Crystal, Symmetry, System, experiment, Functional, Remark, Result
ZnSiN2, R3m, "Al substituting for Si, under -1.6% of biaxial strain in the (0001) plane (on the ordered crystal's own axes), 1 in 7", -, PBEsol, -, calculated widest gap near the Fermi level 0.993 eV; calculated gap between filled and empty levels 0.000 eV
PbSiC2, P-4m2, "neutral Pb-on-Si antisite, 32-atom cell, from the pure elements", -, r²SCAN, doubtful: it includes the strain energy of another functional's geometry, defect formation energy 3.06 eV
As2In4PSb, Amm2, "neutral In vacancy defect (next to 2 As and 2 P), 32 atoms per supercell", -, PBEsol+D3, -, calculated gap between filled and empty levels 0.000 eV
Na4BiSb3Se8, R-3m, -, -, revPBE+D3(BJ), doubtful: it includes the strain energy of another functional's geometry, energy of mixing from NaBiSe2 and NaSbSe2 in the Fd-3m structure 0.738 meV/atom
BrCl3Ni2, C2/m, "isolated sheet, 1L", -, LDA, -, ionization potential 6.07 eV
WMn, Cmmm, "(010) surface, 8.6 Å film", -, PBEsol, -, density of states within about 0.2 eV of the Fermi level 1.004 states/eV per atom; spin polarisation near the Fermi level 18.94 %; largest spin moment on one atom 1.911 μB
InO8Si2Ta, I-4m2, "neutral interstitial O, 36 atoms per supercell, pure elements as reference", -, PBE, -, defect formation energy 2.53 eV
hexagonal mercury monoxide, -, "neutral interstitial Hg, 24 atoms per supercell", -, r2SCAN+D3(BJ), -, largest shift of a host atom 1.359 Å
K5NaSb2, P3m1, -, -, PET-OMAD-S (machine-learned potential), -, energy of formation -0.39 eV per atom
N2VW, P-3m1, -, -, PBE, -, lattice constant a 2.815 Å; lattice constant c 5.540 Å; density 11.48 g/cm³; mean distance to the nearest neighbour 2.112 Å; shortest distance between two atoms 2.088 Å
Y2O3 (yttrium sesquioxide), R-3c, "(0001) surface, 10.0 Å thick film", Y2O3 (Ia-3): electron affinity = 1.84 eV, HSE06@PBE, -, electron affinity 0.99 eV
HfMoN2, P-6m2, "(11-20) surface, 7.2 Å thick film", -, PBEsol, -, surface energy 1.39 J/m²
HfN5TiZr3, Imm2, -, -, r²SCAN, -, density of states within about 0.4 eV of the Fermi level 0.341 states/eV per atom
HfN6Nb5, P-6m2, -, -, TPSS, -, density of states within about 0.4 eV of the Fermi level 0.231 states/eV per atom
PdNiSi2, Pmn21, "(010) surface, 16.1 Å film", -, PBEsol, -, work function 4.83 eV
As4In5Sb, I-4m2, -, -, PET-MAD-S 1.6+D3(BJ) (machine-learned potential), without LO-TO splitting, top optical phonon 226 cm⁻¹
ZrN (zirconium(III) nitride), P63/mmc, "(10-10) surface, 5.5 Å thick film", -, LDA, -, density of states within about 0.2 eV of the Fermi level 0.441 states/eV per atom
Ta2TiC3, Immm, -, -, PBE, -, energy of formation -0.79 eV per atom
HfSnO4, Cmmm, "(100) surface, 6.8 Å film", -, PBE, -, surface energy 0.75 J/m²
3C-gallium monophosphide, -, "(110) surface, 11.7 Å thick film", "surface energy = 1.9 J/m² (zinc-blende, (110) face)", r²SCAN, doubtful: it includes the strain energy of another functional's geometry, surface energy 0.91 J/m²
BiSbSe2Te, -, "Cl substituting for Te in a sheet, 1 in 7", -, r²SCAN, -, substitution energy -0.79 eV
MoNbS4, P-6m2, "neutral interstitial H, 24 atoms per supercell, pure elements as reference", -, PBEsol, doubtful: it includes the strain energy of another functional's geometry, defect formation energy -0.51 eV
rutile titanium(IV) oxide, P42/mnm, "(100) surface, 9.2 Å thick film", "bulk TiO2 (rutile, P42/mnm): band gap = 3.0 eV (bulk)", LDA, -, calculated band gap 2.36 eV
CuO (copper monoxide), P42/mmc, "(101) surface, 5.1 Å thick film", -, RPBE, doubtful: it includes the strain energy of another functional's geometry, surface energy 0.28 J/m²
I2Te2Th, C2/m, "isolated sheet, 1L", -, rVV10, -, electron affinity 4.24 eV
O4SiSn, P2, "vanadium at the Sn position (site 2 of 2), site fraction 1/6", -, PBE, "doubtful: the moment doesn't fit the electron count, so bands are partly filled on this k-mesh", net spin moment of the cell 0.889 μB; largest spin moment on one atom 0.672 μB
NbSe2 (niobium(IV) selenide), P63/mmc, "isolated sheet, 1L", -, vdW-DF-C09, doubtful: it includes the strain energy of another functional's geometry, energy of formation -0.79 eV per atom
In2GaAlN4, Pm, "neutral Al vacancy, 32-atom cell, from the pure elements", -, r²SCAN, -, defect formation energy 9.42 eV
Bi2O2Se (bismuth oxyselenide), I4/mmm, "(100) surface, 7.7 Å thick film", "Bi2O2Se (I4/mmm): ionisation energy = 5.1 eV (n-type, valence band level)", PBE+D3(BJ), -, ionization potential 4.78 eV
melonite (nickel ditelluride), -, "(10-10) surface, 6.6 Å thick film", -, PBEsol, -, mean distance to the nearest neighbour 2.493 Å; distance between the film's outermost nuclei 5.207 Å; shortest distance between two atoms 2.489 Å
zinc-blende SiGe, F-43m, "Mn substituting for Si, 1 in 16", -, PBE, -, net spin moment of the cell 3 μB; largest spin moment on one atom 3.191 μB
rock-salt LaSe, Fm-3m, "neutral La interstitial, 32-atom cell", -, r²SCAN, -, density of states within about 0.4 eV of the Fermi level 0.587 states/eV per atom